C2Ge2HfSi3 (P3m1, trigonal) by GFN1-xTB (tight binding) => cell volume per atom 17 A^3/atom
As2In5Sb3 (I-4m2, tetragonal), -1.5% biaxial strain in the (001) plane by DFT (PBE) => εzz (z normal to the (001) plane) 1.564 %
Hg3S2Se (Cc, monoclinic) by DFT (PBEsol) => ΔEf -0.2 eV atom⁻¹
As2CrKS7 (C2, monoclinic) by SevenNet-0 (machine-learned potential) (remark: without LO-TO splitting) => highest-frequency Γ mode without LO–TO splitting 385 cm-1